| compound | space group | case | theory | remark | result |
|---|---|---|---|---|---|
| GaAuScY | P-43m | (001) in-plane biaxial strain of +1.6% | PET-OMAD-S (machine-learned potential) | - | energy relative to the unstrained cell 2.477 meV/atom; mean in-plane stress, positive in tension 1.236 GPa |
| cubic perovskite SrCoO3 | Pm-3m | -2% biaxial strain in the (001) plane | MACE-MPA-0 (machine-learned potential) | - | energy relative to the unstrained cell 2.637 meV/atom; mean in-plane stress, positive in tension -2.078 GPa |
| SnZrBa2O6 | P4/mmm | uniaxial ε_[110] = +2%, ε_⊥ = 0 | GGA-PBEsol | - | energy relative to the unstrained cell 4.780 meV/atom; uniaxial stress, positive in tension 5.448 GPa |
| NbOS | - | nanosheet, biaxially strained in plane by +1.2% | PET-OMat-S (machine-learned potential) | - | energy relative to the unstrained cell 4.634 meV/atom; mean in-plane stress, positive in tension 2.116 N/m |
| baddeleyite-type HfO2 | - | uniaxial [100] strain of -1.5% | SevenNet-l3i5 (machine-learned potential) | - | energy relative to the unstrained cell 1.766 meV/atom; uniaxial stress, positive in tension -3.156 GPa |
| SnPb3S2Se2 | Pmmm | uniaxial ε_[100] = -3%, ε_⊥ = 0 | GGA-PBE | - | energy relative to the unstrained cell 7.279 meV/atom; uniaxial stress, positive in tension -2.792 GPa |
| AlAg | R-3m | uniaxial ε_[1-100] = -3%, ε_⊥ = 0 | EAM (force field) | - | energy relative to the unstrained cell 8.995 meV/atom; uniaxial stress, positive in tension -6.109 GPa |
| LiNaTe2 | P63/mmc | (0001) in-plane biaxial strain of -0.75% | GGA-PBE | - | energy relative to the unstrained cell 0.544 meV/atom; mean in-plane stress, positive in tension -0.389 GPa |
| SiGeC14 | Imm2 | +0.75% biaxial strain in the (100) plane | CHGNet 0.3.0 (machine-learned potential) | - | energy relative to the unstrained cell 1.822 meV/atom; mean in-plane stress, positive in tension 5.558 GPa |
| V2CN | P4/mmm | (110) in-plane biaxial strain of -2.4% | GFN1-xTB (tight binding) | - | energy relative to the unstrained cell 12.22 meV/atom; mean in-plane stress, positive in tension -10.77 GPa |
| HgCdCl2Br2 | P21/m | uniaxial [010] strain of +1.6% | PBE+D3(BJ) | - | energy relative to the unstrained cell 0.385 meV/atom; uniaxial stress, positive in tension 0.281 GPa |
| Cs2PtC2 | P-3m1 | +4.5% uniaxial strain along [0001], other dimensions held | SCAN | - | energy relative to the unstrained cell 40.61 meV/atom; uniaxial stress, positive in tension 9.547 GPa |
| orthorhombic TiBaO3 | - | (001) in-plane biaxial strain of -1.6% | GGA-PBEsol | - | energy relative to the unstrained cell 7.836 meV/atom; mean in-plane stress, positive in tension -6.027 GPa |
| Ti2ZrBa3O9 | P4mm | (001) in-plane biaxial strain of +1% | SevenNet-l3i5 (machine-learned potential) | - | energy relative to the unstrained cell 2.067 meV/atom; mean in-plane stress, positive in tension 2.383 GPa |
| SnSb2S2Te2 | R3m | +2.4% biaxial strain in the (0001) plane | rev-vdW-DF2 | - | energy relative to the unstrained cell 7.284 meV/atom; mean in-plane stress, positive in tension 1.708 GPa |
| AlGa3O6 | Cm | (001) in-plane biaxial strain of -1.5% | GFN1-xTB (tight binding) | - | energy relative to the unstrained cell 4.066 meV/atom; mean in-plane stress, positive in tension -4.002 GPa |
| Zn2SSe | P3m1 | under biaxial strain of -3.6% in the (0001) plane, other dimensions fixed | SevenNet-0 (machine-learned potential) | - | energy relative to the unstrained cell 28.35 meV/atom; mean in-plane stress, positive in tension -6.196 GPa |
| VAlZn4O8 | P2/m | uniaxial ε_[001] = +2.4%, ε_⊥ = 0 | GGA-PBE | - | energy relative to the unstrained cell 3.420 meV/atom; uniaxial stress, positive in tension 5.121 GPa |
| Zn3SSe2 | I-4m2 | -1% uniaxial strain along [001] | GGA-PBEsol | - | energy relative to the unstrained cell 0.377 meV/atom; uniaxial stress, positive in tension -0.503 GPa |
| InPS4 | I-4 | -1% biaxial strain in the (001) plane | SevenNet-0 (machine-learned potential) | - | energy relative to the unstrained cell 0.175 meV/atom; mean in-plane stress, positive in tension -0.089 GPa |
| Ti3SrBa2O9 | Cm | (001) in-plane biaxial strain of -0.5% | rigid-ion Morse (force field) | doubtful | energy relative to the unstrained cell 0.751 meV/atom; mean in-plane stress, positive in tension -1.934 GPa |
| wurtzite CdS | P63mc | [11-20]–[0001] shear strain: +4.5% | MACE-MPA-0+D3(BJ) (machine-learned potential) | - | energy relative to the unstrained cell 1.629 meV/atom; shear stress 0.464 GPa |
| Zn2MgO3 | Cmc21 | (001) in-plane biaxial strain of +1.5% | rigid-ion Morse (force field) | - | energy relative to the unstrained cell 2.397 meV/atom; mean in-plane stress, positive in tension 2.046 GPa |
| Ru4NbTaTi2 | P4/mmm | uniaxial [110] strain of -1% | r²SCAN | - | energy relative to the unstrained cell 1.221 meV/atom; uniaxial stress, positive in tension -2.519 GPa |